First-principles data

| compound | case | method | remark | solution energy per Be, taking up wurtzite BeO and giving off monoclinic HfO2 [eV per Be] |
|---|---|---|---|---|
| a free-standing (001) film of 6 cation layers cut from polar orthorhombic (Pca21) Hf0.5Zr0.5O2 | polar axis c, Hf and Zr in alternate planes, 1×2 cell, with 2 × (OH⁻ added on the positive face and H⁺ added on the negative face), doped with 1 Be for Hf and 1 O vacancy per 53 Å² cell, dopants in the outermost cation layer at the polarization's positive face | one-shot HSE06 on r2SCAN+rVV10 orbitals and geometries | not checked against measurements; includes a lasting rearrangement of the host | 0.776 |